[HISS] Ba₂Zn₂Sn in C2/c, with the lattice vectors of Ba₂Au₂Sn: calculated electronic band gap = 0.0 eV